formula	system	theory	remark	result
amorphous ternary oxide containing gallium and zinc in a mole ratio of 1 to 1	O atom (bonded to 1 Ga and 3 Zn at 1.84 to 2.32 Å), defect-free, quenched sample 4	DFT-r2SCAN	such values missed their lab check; a learned potential made the glass	electric quadrupole coupling constant C_Q of the O-17 nucleus 3.71 MHz; quadrupolar asymmetry parameter η$_Q$ 0.57
amorphous ternary oxide containing gallium and zinc in a mole ratio of 5 to 1	O atom (bonded to 2 Ga; 3.14 Å from the defect) at an O vacancy holding one H (charge -1; as H on metal; the missing O was bonded to 3 Ga; nearest metals Ga at 1.6 Å, Ga at 1.7 Å, Ga at 2.1 Å, Ga at 3.2 Å and Ga at 3.6 Å)	LAK on r2SCAN geometries	such values missed their lab check; a learned potential made the glass; metals trap two of the electrons	electric quadrupole coupling constant C_Q of the O-17 nucleus 5.25 MHz
amorphous ternary oxide containing gallium and zinc in a mole ratio of 1 to 2	O atom (bonded to 1 Ga and 3 Zn; 3.19 Å from the defect) at an O vacancy (charge 0; the missing O was bonded to 4 Zn; nearest metals Zn at 1.7 Å, Zn at 1.8 Å, Zn at 2.0 Å, Zn at 3.1 Å and Zn at 3.3 Å)	DFT-r2SCAN	such values missed their lab check; a learned potential made the glass	electric quadrupole coupling constant C_Q of the O-17 nucleus -2.92 MHz; quadrupolar asymmetry parameter η$_Q$ 0.40
amorphous In-Ga-Zn-O (In:Ga:Zn = 2:1:2)	O atom (bonded to 2 In, 1 Ga and 1 Zn at 2.06 to 2.17 Å), defect-free, quenched sample 7	HSE06 on r2SCAN geometries	such values missed their lab check; a learned potential made the glass	electric quadrupole coupling constant C_Q of the O-17 nucleus -3.16 MHz
amorphous In-Ga-Zn oxide (In:Ga:Zn = 5:1:6)	O atom (bonded to 3 In and 1 Ga at 1.90 to 2.29 Å), defect-free, quenched sample 6	HSE06 on r2SCAN geometries	such values missed their lab check; a learned potential made the glass	electric quadrupole coupling constant C_Q of the O-17 nucleus -2.19 MHz
amorphous In-Ga-Zn-O (In:Ga:Zn = 1:3:6)	O atom (bonded to 1 In, 2 Ga and 1 Zn; 3.85 Å from the defect) at interstitial H (charge -1; as a hydroxyl; nearest metals Zn at 2.4 Å, Ga at 2.4 Å, Ga at 2.6 Å, Ga at 2.8 Å and Zn at 3.1 Å)	HSE06 on r2SCAN geometries	such values missed their lab check; a learned potential made the glass; metals trap two of the electrons, and in HSE06 such forms are almost never as stable as charge +1	electric quadrupole coupling constant C_Q of the O-17 nucleus -2.02 MHz
amorphous ternary oxide containing indium and zinc in a mole ratio of 1 to 1	O atom (bonded to 4 In; 3.28 Å from the defect) at interstitial H (charge -1; as H on metal; nearest metals In at 1.8 Å, Zn at 2.6 Å, In at 3.1 Å, Zn at 3.1 Å and Zn at 3.1 Å)	DFT-r2SCAN	such values missed their lab check; a learned potential made the glass; usually not the lowest form at this charge	electric quadrupole coupling constant C_Q of the O-17 nucleus 2.89 MHz; quadrupolar asymmetry parameter η$_Q$ 0.88
amorphous In-Ga-Zn oxide (In:Ga:Zn = 2:1:1)	O atom (bonded to 3 In and 1 Zn; 3.08 Å from the defect) at interstitial H (charge -1; as H on metal; nearest metals In at 1.8 Å, In at 2.7 Å, Zn at 2.8 Å, Zn at 2.9 Å and Zn at 3.5 Å)	HSE06 on r2SCAN geometries	such values missed their lab check; a learned potential made the glass; usually not the lowest form at this charge	electric quadrupole coupling constant C_Q of the O-17 nucleus -1.48 MHz
amorphous ternary oxide containing indium and zinc in a mole ratio of 1 to 2	O atom (bonded to 3 In and 1 Zn at 1.90 to 2.21 Å), defect-free, quenched sample 5	DFT-r2SCAN	such values missed their lab check; a learned potential made the glass	electric quadrupole coupling constant C_Q of the O-17 nucleus -2.42 MHz; quadrupolar asymmetry parameter η$_Q$ 0.38
amorphous ternary oxide containing indium and zinc in a mole ratio of 1 to 3	O atom (bonded to 5 Zn; 3.42 Å from the defect) at an O vacancy holding one H (charge +1; as H on metal; the missing O was bonded to 1 In and 3 Zn; nearest metals Zn at 1.8 Å, Zn at 2.0 Å, In at 2.4 Å, Zn at 2.5 Å and Zn at 3.0 Å)	DFT-r2SCAN	such values missed their lab check; a learned potential made the glass; the sign means little, as η is near 1	electric quadrupole coupling constant C_Q of the O-17 nucleus -1.38 MHz; quadrupolar asymmetry parameter η$_Q$ 0.90
non-crystalline InGaZnO$_4$	O atom (bonded to 2 In, 1 Ga and 1 Zn; 2.93 Å from the defect) at an O vacancy (charge +2; the missing O was bonded to 3 In; nearest metals In at 2.1 Å, In at 2.2 Å, In at 2.4 Å, Ga at 3.2 Å and In at 3.3 Å)	HSE06 on r2SCAN geometries	such values missed their lab check; a learned potential made the glass	electric quadrupole coupling constant C_Q of the O-17 nucleus 3.15 MHz
amorphous ternary oxide containing indium and gallium in a mole ratio of 1 to 1	O atom (bonded to 2 In and 1 Ga; 2.52 Å from the defect) at an O vacancy holding one H (charge -1; as H on metal; the missing O was bonded to 1 In and 2 Ga; nearest metals Ga at 1.6 Å, Ga at 1.6 Å, In at 2.3 Å, In at 3.4 Å and Ga at 3.6 Å)	DFT-r2SCAN	such values missed their lab check; a learned potential made the glass; metals trap two of the electrons, and in HSE06 such forms are almost never as stable as charge +1	electric quadrupole coupling constant C_Q of the O-17 nucleus 5.57 MHz; quadrupolar asymmetry parameter η$_Q$ 0.30